Task: estimate the WC result for a PtSSi(1 0 0) slab (Pca2_1) (8.6-Å-thick slab).
Answer: ionization potential (IP) 5.0 eV

Task: estimate the WC result for ordered K1.5Na0.5O (P-3m1) (remark: doubtful: it includes the strain energy of another functional's geometry).
Answer: alloy formation enthalpy from the P-3m1 parent compounds Na2O and K2O 5.897 meV/atom

Task: estimate the HSE06 result for substitutional P on the Se site in BiKSeTe (R3m) (sublattice concentration 1/7).
Answer: substitution energy 2.6 eV

Task: estimate the PBEsol result for a neutral Ag vacancy (site 3 of 4) in Ag4AuGa (Amm2) (36 atoms/cell).
Answer: DOS within ~0.4 eV of E_F 0.274 states/eV per atom

Task: estimate the v2-sregTM result for substitutional Nb on the Ti site (next to 3 C and 3 N) in CMo2N3Ti2 (P3m1) (sublattice concentration 1/8) (remark: doubtful: the cells may differ in a second way, such as a distortion that only some of them made, so their differences needn't come from the stated change).
Answer: DOS within ~0.4 eV of E_F 0.400 states/eV per atom, spin polarization ratio near the Fermi energy -5.67 % and net magnetic moment of the simulation cell (spin only) 2.402 Bohr magnetons

Q: What does PBEsol give for substitutional Zn on the Co site in full-Heusler Co2MnSn (sublattice concentration 1/16)?
A: The substitution energy is 1.0 eV.

Q: What does HSE12s give for Nb2CSb (R-3m)?
A: The calculated energy gap is 0.0 eV.

Task: estimate the r2SCAN+D4 result for AgCu4 (I4/mmm).
Answer: DOS within ~0.2 eV of E_F 0.283 states/eV per atom

Task: estimate the PBEsol result for an AlY3(3 1 1) slab (Pm-3m) (8.5-Å-thick slab).
Answer: calculated energy gap 0.0 eV

Task: estimate the r2SCAN result for a neutral Cr-on-Ir antisite defect (site 3 of 4) in Cr2Ir9Ni (P4/mmm) (48 atoms/cell) (remark: doubtful).
Answer: average displacement of first-nearest-neighbor atoms away from the defect site -0.008 Å and maximum host-atom displacement 0.043 Å

Task: estimate the PBEsol result for CuSbSe3Sn (P2_1/m).
Answer: Debye temperature from elastic constants 199.5 K

Task: estimate the r2SCAN result for substitutional In on the Y site in OSc4Y (Cmcm) (sublattice concentration 1/4).
Answer: average distance from the dopant site to its 11 nearest neighbors 3.226 Å

Task: estimate the r2SCAN result for substitutional Rb on the Cs site in cesium hexachlororuthenate(IV) (Fm-3m) (sublattice concentration 1/8) (remark: doubtful: the cells may be in different spin or electronic states, so their differences needn't come from the stated change).
Answer: calculated max. energy gap near E_F 0.974 eV and calculated gap between the highest occupied and lowest unoccupied levels 0.311 eV

Task: estimate the rVV10 result for PtS6SnZr (Cm).
Answer: directional harmonic mean hole mass ⟨1/m_h*⟩⁻¹ 0.610 m_0, G_Hill 22.15 GPa, modulus of elasticity (Hill average) 55.91 GPa and ν (Hill average) 0.262

Task: estimate the PET-OMat-S+D3(BJ) (machine-learned potential) result for a neutral Cd vacancy in CdZn3Te4 (P-4m2) (32-atom cell, from the pure elements).
Answer: energy of formation 1.9 eV

Q: What does vdW-DF-cx give for the (100) surface of φ-AgIn2 (I4/mcm) (6.8 Å film)?
A: The electron work function is 3.9 eV.

Q: What does HISS give for a cadmium selenide(0 0 1) slab (P4_2/mnm) (8.6-Å-thick slab)?
A: The calculated minimum direct energy gap is 2.732 eV.
As measured, bulk CdSe (hexagonal, P63mc) has a band gap of 1.74 eV.

Q: What does PBEsol give for substitutional Li on the Ga site in CrFeGaV (F-43m) (sublattice concentration 1/8) (remark: doubtful)?
A: The DOS within ~0.4 eV of E_F is 0.696 states/eV per atom, the spin polarization ratio near the Fermi energy is -67.81 %, the net magnetic moment of the simulation cell (spin only) is 17.53 Bohr magnetons and the maximum local spin moment is 1.831 Bohr magnetons.

Task: estimate the HSE06 result for LaPt2Ge (Pnma).
Answer: DOS within ~0.4 eV of E_F 0.271 states/eV per atom

Q: What does LDA (VWN) give for an InMg3Zn2(1 1 0) slab (P4/mmm) (6.9-Å-thick slab)?
A: The calculated energy gap is 0.0 eV.

Q: What does PBEsol give for CoLa4Ni3O10 (P-1)?
A: The formation energy per atom is -2.3 eV atom⁻¹.

Task: estimate the r2SCAN result for a neutral Si vacancy in HfSiTi (Pnma) (24 atoms per supercell, pure elements as reference).
Answer: energy of formation 3.8 eV

Task: estimate the HSE06 result for the (100) surface of Cd3Zn3S4Se2 (C2) (6.0 Å film).
Answer: surface energy per unit area 0.4 J/m2

Q: What does HSE12s give for NiCu3 (Pmmn)?
A: The DOS within ~0.2 eV of E_F is 0.245 states/eV per atom.